Simulation summary

Ag16Ga8B8SeS31 [No. 1], (010) surface by r2SCAN meta-GGA → surface formation energy 0.34 J/m²
CeThCN [No. 160], (10-17) surface by r2SCAN meta-GGA → surface formation energy 1.06 J/m²